At the PBEsol on HSE06 geometries level, a pair made of a vacancy on the Ga sublattice and Mg at the Ga position in GaN (charge -1, spin 3/2, about C1 symmetry, nucleus: N with 3 Ga at 1.93 to 1.94 Å, 3.6 Å from the atom with the most spin) shows an isotropic ¹⁴N hyperfine coupling a of 7.86 MHz, an axial ¹⁴N hyperfine coupling b (A∥ = a + 2b) of 9.68 MHz, a quadrupole coupling eQVzz/h of ¹⁴N of 2.46 MHz and a net spin on the atom (in its Voronoi cell) of 0.651 electrons.

According to PBEsol on HSE06 geometries, Ti on Si's site next to interstitial H in beta-Si3N4 (P63/m) (charge -2, spin 1/2, about Cs symmetry, nucleus: N with 2 Si at 1.69 Å and 1 Ti at 2.07 Å, 2.07 Å from the atom with the most spin) has an isotropic ¹⁴N hyperfine coupling a of -5.52 MHz, an axial ¹⁴N hyperfine coupling b (A∥ = a + 2b) of -0.54 MHz, a quadrupole coupling eQVzz/h of ¹⁴N of 1.23 MHz and a net spin on the atom (in its Voronoi cell) of 0.023 electrons.